Simulation summary

DFT-PBEsol predicts that the band of the bend of OH bonded to Si (the higher in wavenumber of 2 such; one mode per cell) at the reacting site before the step Al-O-H* + Hf(NMe2)4 → Al-O-Hf(NMe2)3* + HNMe2 (earlier: AlMe3 monomer binds at O-H and loses Me as CH4, then H2O replaces the grafted group's Me with OH, releasing CH4 (twice)) on low-cristobalite SiO2(101) (single-silanol coverage: 4.9 nm⁻²) (1.6 nm² cell) (remark: such values missed their lab check in r2SCAN+rVV10) has a harmonic vibrational wavenumber ν̃ of 1098 1/cm.
r2SCAN+rVV10 predicts that the point defect W(i) in 2H-MoTe2 in P6_3/mmc has a d_min(W–Mo), q = +2 of 2.47 Å, a d_min(W–Mo), q = +1 of 2.59 Å and a d_min(W–Mo), q = -1 of 2.59 Å.
rev-vdW-DF2 predicts that the reaction Rh(CO)* → Rh* + CO* on Si-terminated MnP-type RhSi(011) (axes b < a < c) precovered with 2.5 Cl per nm² (1.58 nm² cell) (remark: this method puts whole depositions too far uphill) has a reaction energy with each species adsorbed separately of 0.73 eV.
r2SCAN ΔSCF on HSE06 geometries gives an O atom (bonded to 2 Hf at 1.96 to 1.99 Å with an angle of 128°; 4.0 Å from the defect's centre; 2.4 Å into the amorphous HfO2 from the interface) at an O vacancy (charge 0; 3.2 Å into the amorphous HfO2 from the interface) in a stack of HfO2/Si(001) (remark: atoms' shifts narrowly missed their lab check; one small model of the interface) an O 1s BE shift vs. the same atom without the defect of 0.02 eV.
PBEsol + Kubo-Greenwood predicts that random substitution of ruthenium by magnesium in cubic RuAl in Pm-3m (6.1 per 100 lattice sites, or 12% of the Ru sites, atoms at rest, averaged over directions) has a ρ_res of 57.9 μΩ·cm and a specific residual resistivity of the defects ρ0/c of 9.4 μΩ cm per % of sites.
RPBE//rev-vdW-DF2 predicts that the reaction Ru(cymene)(chd)* → Ru(chd)* + cymene* on Ru(10-15) precovered with 5.9 CO per nm² (1.69 nm² cell, chd: 1,3-cyclohexadiene, cymene: p-cymene) (remark: the barrier may be too high, as the path starts above the reactants' lowest state; the clean surface was searched harder than the layer; only an estimate, as no saddle converged) has an ETS(covered) − ETS(clean), both relative to the gas phase of 4.08 eV.
r2SCAN ΔSCF on r2SCAN+rVV10 geometries gives a surface In atom (bonded to 5 O, and to N of the adsorbate; 1.2 Å below the adsorbate-free surface's top heavy atom) beside intact adsorbed pyridine on clean (111) facet of bixbyite-structured In2O3 (coverage 0.56 per nm²) (remark: its calibration, in a metal, may not carry over) an In 3d5/2 BE (vs. E_vac of the adsorbate-free surface, one-point calibration to experiment) of 449.59 eV.
DFT-r2SCAN gives a Ga atom (bonded to 4 O at 1.78 to 1.89 Å) in non-crystalline Ga2O3 (defect-free, quenched sample 8) (remark: such values missed their lab check; a learned potential made the glass) a nuclear quadrupole coupling constant C_Q of ⁷¹Ga of -23.6 MHz and an electric field gradient asymmetry parameter of 0.65.
PBEsol on HSE06 geometries predicts that O on N's site next to O on N's site in h-BN in P63/mmc (at the measured lattice, charge -1, spin 1/2, about C1 symmetry, nucleus: B with 2 N at 1.45 to 1.48 Å and 1 B at 1.63 Å, 1.63 Å from the atom with the most spin) has an a_iso(¹¹B) of 12.4 MHz, a ¹¹B anisotropic hyperfine constant b (A∥ = a + 2b) of 14.9 MHz, a ¹¹B nuclear quadrupole coupling eQV_zz/h of 3.18 MHz and a N↑ − N↓ in the atom's Voronoi cell of 0.200 electrons.
detailed balance with unit sticking on r2SCAN+rVV10//rev-vdW-DF2 predicts that Al(C2H5)2(dmap) adsorbed on Al-terminated NiAl(100) (dmap: 1-dimethylamino-2-propoxide) (remark: the same calculation in rev-vdW-DF2 missed its lab check on binding energies) has a desorption rate constant at 200 °C, log10(k/s⁻¹) of -6.7, a desorption rate constant at 300 °C, log10(k/s⁻¹) of -2.2 and a desorption rate constant at 400 °C, log10(k/s⁻¹) of 1.0.
r2SCAN on HSE06 geometries gives the point defect Bi(Si) in sinoite (Si2N2O) (charge -2, spin 1/2, about C1 symmetry, nucleus: Si with 1 O at 1.63 Å and 3 N at 1.64 to 1.79 Å, 2.95 Å from the atom with the most spin) (remark: this charge is never the stable one; the isotropic part lacks core polarization) a ²⁹Si Fermi contact term of 4.83 MHz and an axial component b of the ²⁹Si hyperfine tensor (A∥ = a + 2b) of 0.17 MHz.
RPBE//r2SCAN+rVV10 predicts that the ligand transfer F* + Al(NMe2)3 → NMe2* + AlF(NMe2)2, which hands NMe2 to a top Li atom (originally bonded to 5 F) on LiF(100) (1.18 nm² cell) (remark: not checked against measurements; a surface atom is also pulled from its site) has an energy change from the separated reactants to the products as adsorbed, desorption not included of 1.74 eV.
rev-vdW-DF2 predicts that the reaction Ti(CH3)(Cp)* → Ti(CH3)* + (Cp)* on Si/Ti-terminated C54-TiSi2(131) (axes a < b < c) (remark: the saddle has no imaginary mode on a rigid slab; the surface itself rearranges; the barrier may be too low, as DFT didn't follow the whole path; a much lower path may exist; DFT didn't follow the whole path) has a stretched Ti-C bond length in the TS geometry (bond breaking) of 3.28 Å, a net Bader charge of the adsorbate at the transition state of 0.00 e and a zero-point energy correction to the forward activation energy of -0.03 eV.
DFT-r2SCAN predicts that a Ga atom (bonded to 5 O; to 4 O without the defect; 2.41 Å from the defect) at interstitial H (charge +1; as a hydroxyl; nearest metals Ga at 2.4 Å, Ga at 2.6 Å, Ga at 2.7 Å, In at 2.8 Å and In at 2.9 Å) in In-Ga-O in the amorphous phase (In:Ga at. ratio 1:5) (remark: not checked against measurements; a learned potential made the glass; without the cell's charged background, about 0.2 eV higher per unit of positive charge; with the core hole its sign may differ) has a Ga 1s binding energy shift in the initial-state approximation, relative to the Ga mean in the pristine film of -0.05 eV and a defect-induced initial-state shift in the Ga 1s binding energy of the same atom of 0.17 eV.
DFT-PBEsol gives Ru grain-boundary diffusion in fcc Cu along the Σ5 (210)[001] symmetric tilt boundary (remark: the same calculation in r2SCAN missed its lab check) a Q along [001] (formation + migration) of 1.07 eV, a Q along [1-20] (formation + migration) of 1.25 eV, a minimum activation energy over directions, referenced to bulk diffusion of -1.49 eV and a difference between grain-boundary and bulk activation energies plus segregation energy (lowest-barrier direction) of -1.56 eV.
RPBE//r2SCAN+rVV10 predicts that the reaction Br(g) → Br(surface) on initially clean Mo(211) after adsorption of 16.5 Br atoms per nm² (0.97 nm² cell) (remark: r2SCAN+rVV10 missed its lab check; a rebuilt layer, which a real surface needn't reach; r2SCAN+rVV10's magnetism here may be an artefact) has a mean differential reaction energy over the range from zero to this coverage of -2.15 eV.
r2SCAN ΔSCF on r2SCAN+rVV10 geometries gives a C atom (in C5HF6O2; bonded to 3 F and C; C-F 1.33 to 1.38 Å, C-C 1.53 Å) of reacted hexafluoroacetylacetone (enol) (split into C5HF6O2 (on Y) and H (on O)) on bixbyite-phase Y2O3 (111) surface after fluorination (3.1 × 10¹⁴ bridging F atoms/cm²) (coverage 0.52 per nm²) (remark: not checked against measurements; other products may be lower) an initial-state part of the C 1s shift (relative to C bonded to 3 F and C in gaseous Hhfac, 1.32, 1.34, 1.35 and 1.54 Å from its heavy neighbours) of 0.09 eV.
HSE06 on r2SCAN+rVV10 geometries gives tetragonal (P42/nmc) HfO2 co-doped with 6.25 at.% Sc and 3.12 at.% Mo (cation basis) (stress-free, one quasi-random Hf29Sc2MoO64 cell) (remark: not checked against measurements) a highest occupied energy level vs. that of the polar Pca2_1 polymorph, aligned on the anions of -0.14 eV and a conduction-band offset relative to the polar Pca21 phase (anion-aligned) of 0.33 eV.
r2SCAN molecular dynamics gives one impact of a neutral 25 eV Ne atom on (2×1)-reconstructed silicon (100) surface with one chlorine atom bonded to each dimer atom (incident along the normal, aimed at a point 0.1 Å from the highest Si atom, on a line that passes 0.75 Å from Cl 1.9 Å above the top and 0.10 Å from Si at the top, slab at 0 K, depths below the host's highest atom, negative above it) (remark: one trajectory, not a mean) a potential energy gain after 27.2 fs of 2.48 eV, a potential energy gain after 36.2 fs of 7.94 eV, a potential energy gain after 65 fs of 9.03 eV, a potential energy gain after 94.9 fs of 12.75 eV, a potential energy gain after 118.9 fs of 15.41 eV and a potential energy gain after 160.9 fs of 15.14 eV.
G0W0@ωB97X-D3(BJ)//ωB97X-D3(BJ) gives gaseous Zn(SiMe3)2 (name: bis(trimethylsilyl)zinc) (remark: not checked against measurements) an ionization energy of occupied level 2, counted from the highest, degenerate levels grouped of 10.2 eV, an ionization energy of occupied level 3, counted from the highest, degenerate levels grouped of 10.6 eV, an ionization energy of occupied level 4, counted from the highest, degenerate levels grouped of 13.5 eV, an ionization energy of occupied level 5, counted from the highest, degenerate levels grouped of 14.2 eV, an ionization energy of occupied level 6, counted from the highest, degenerate levels grouped of 15.1 eV and an ionization energy of occupied level 7, counted from the highest, degenerate levels grouped of 15.2 eV.
BEEF-vdW on rev-vdW-DF2 geometries gives an ordered monolayer of the phosphonic acid C2H7O3P (R-PO(OH)2 → RPO3H* + H*, R = ethyl, H* on a surface anion) on bare GaN(10-10) (2.43 molecules per nm², 2 per cell) (remark: this kind of calculation missed its lab check; such changes were mostly too negative; protons moved, so the layer isn't quite the equation's product) a coating-induced vacuum level shift without band bending of 0.62 eV.
PBE0-D3(BJ)//ωB97X-D3(BJ) predicts that gaseous Sb(NCO)3 (name: tris(isocyanato)antimony) (remark: not checked against measurements) has a vertical ionization energy of 10.32 eV, an adiabatic ionisation energy of 9.84 eV, a VEA of 0.55 eV, an adiabatic electron affinity EA_ad of 1.89 eV and a vertical detachment energy of the anion of 3.70 eV.
r2SCAN-D4/SMD//B3LYP-D4 with no outer waters predicts that the aqueous conversion of [ReO3(C2H4NO2)(H2O)] (distorted octahedral, singlet, ligand bound by 1 amine N and 1 carboxyl O) to [ReO3(C2H4NO2)] (trigonal bipyramidal, singlet, ligand bound by 1 amine N and 1 carboxyl O) (balanced by liquid water; ligand, in any protonation state: glycinate) (remark: not checked against measurements) has a standard ΔG at 25 °C of 15.7 kJ/mol.
TASK gives an O vacancy near the interface of HfO2/SiO2 on Si(001) (model 2) (0.6 Å into the amorphous SiO2 from interface 3, the second interface of SiO2 with HfO2, at a site bonded to 1 Hf + 1 Si) (remark: one site in one model; shallow levels aren't counted) a stable charge state throughout the Si band gap of 0.00 e.
HSE06 on r2SCAN geometries gives an O atom (bonded to 4 Zn; 3.21 Å from the defect) at an O vacancy (charge 0; the missing O was bonded to 1 Ga and 3 Zn; nearest metals Zn at 1.6 Å, Ga at 1.6 Å, Zn at 1.8 Å, Ga at 3.0 Å and Zn at 3.0 Å) in Ga-Zn-O in the amorphous phase (Ga:Zn at. ratio 1:1) (remark: such values missed their lab check; a learned potential made the glass) an oxygen-17 quadrupolar coupling C_Q of -2.35 MHz.
DFT-PBEsol predicts that the band of the antisymmetric Si-N stretch of NH2 bonded to two Si (one mode per cell) at the reacting site before the step N-MoF5* + N2H4 → N-MoF4(NHNH2)* + HF (earlier: MoF6 binds at N-H and loses F as HF; one surface proton had also moved) on β-Si3N4(0001) with 6.0 NH2 and 6.0 NH per nm² (1.5 nm² cell) has an average length of the stretching bonds of 1.821 Å.
DFT (LDA) predicts that holmium-doped HfO2, monoclinic P21/c polymorph, 6.25% cation-site substitution, 1.56% of O sites vacant as compensation (stress-free, one quasi-random Hf30Ho2O63 cell) (remark: not checked against measurements) has a shortest pseudocubic lattice parameter of 5.084 Å, an intermediate pseudocubic lattice constant of 5.147 Å and a max(apc, bpc, cpc) of 5.241 Å.
r2SCAN ΔSCF gives an In atom (with a share of the trapped electrons; neighbours O at 2.13, 2.27, 2.31, 2.46 and 2.53 Å; nearest metal Ga at 2.64 Å; 1.68 Å from the defect) at an O vacancy (charge 0; the missing O was bonded to 2 In and 1 Ga; nearest metals Ga at 1.6 Å, In at 1.7 Å, In at 2.7 Å, In at 2.9 Å and Ga at 3.4 Å) in In-Ga-O in the amorphous phase (In:Ga at. ratio 1:2) (remark: not checked against measurements; a learned potential made the glass) an In 3d binding energy relative to the average for indium in the defect-free film of -0.02 eV.
rev-vdW-DF2 gives the elementary step HI_ad → H_ad + I_ad on the Ir(111) surface in the presence of 7.8 coadsorbed CO per nm² (1.03 nm² cell) (remark: this method missed its lab check on clean surfaces' barriers; the layer rearranges into a higher form than its reference, and a lower one may exist; an adsorbed state may be short-lived; the saddle is mainly another motion than the bond's breaking) a transition-state energy relative to the adsorbed reactant of 0.05 eV.
HSE06 on r2SCAN geometries gives an O atom (of a hydroxyl; neighbours In at 2.11 Å (which has 5 O), In at 2.17 Å (5 O); H at 0.974 Å; 0.97 Å from the defect) at interstitial H (charge -1; as a hydroxyl; nearest metals Ga at 2.5 Å, In at 2.7 Å, In at 2.8 Å, In at 3.2 Å and Ga at 3.2 Å) in a-In–Ga–Zn–O with cation ratio In:Ga:Zn = 1:4:1 (remark: such values missed their lab check; a learned potential made the glass; metals trap two of the electrons, and in HSE06 such forms are almost never as stable as charge +1; the sign means little, as η is near 1) an oxygen-17 quadrupolar coupling C_Q of 6.87 MHz and an electric field gradient asymmetry parameter of 0.95.
DFT-r2SCAN predicts that an O vacancy near the interface of Hf0.5Zr0.5O2 on SiO2 on Si(001) (1.0 Å into the amorphous SiO2 from interface 4, the lower (001) face of Si against SiO2, at a site bonded to 2 Si) (remark: one site in one model; not converged with the cell's size; the same calculation in HSE06 missed its lab check) has an effective correlation energy U (negative for negative-U behavior), charge state +1 of -1.75 eV.
PBE0-D3(BJ)//ωB97X-D3(BJ) gives the pre-reactive complex for the protonolysis reaction Ti(CH3O)3Br + CH3OH → Ti(CH3O)4 + HBr in the gas phase (singlet) (remark: not checked against measurements) a H − H(separated reactants) at 298 K of -39.6 kJ/mol.